B3ON2F in Pnma
functional: r2SCAN+rVV10
volume: 9.8 Å³ per atom

MgSi8N10 in #12
functional: r²SCAN
ρ: 2.48 g cm⁻³
atomization energy per atom: 5.60 eV/atom

KCuZn12 in Fm-3c
functional: r²SCAN
net magnetic moment μ: 0.00 Bohr magnetons per atom

(2 2 1)-oriented Ta2NbB2 surface in #127
functional: r²SCAN
surface energy: 3.37 J m⁻²

Pd5CuBe3 in #107, spin-orbit: if heavy
functional: r²SCAN
electrical resistivity due to phonon scattering at room temperature in the direction of highest conductivity (r²SCAN plus any spin-orbit coupling correction): 4.60 μΩ·cm
maximum-to-minimum directional resistivity ratio from r2SCAN with any spin-orbit coupling correction: 1.58
phonon-limited resistivity at 77 K from the Ziman formula (r2SCAN, including any spin-orbit correction): 0.68 μΩ·cm
d ln ρe-ph/dT at room temperature (r2SCAN, SOC-corrected where applicable): 0.394 % per K
Drude relaxation time at room temperature: 24.5 fs
plasma energy ħω_p (r2SCAN): 6.17 eV

(0 0 1)-oriented CuAg2Ge2Si3P6 surface in #121
functional: r²SCAN
remark: may be polar
surface energy: 1.02 J m⁻²

Ca3YTe4 in #123
functional: r²SCAN
bulk modulus: 46 GPa

La2BiO2 in Cmce, (112) surface
functional: r2SCAN+rVV10
surface energy: 0.95 J m⁻²